DFT results

orthorhombic Lu1 O4 Ta1 (Pnc2) was studied in PBE, where its E − E(P2/c ordering) equals 31.33 meV per atom.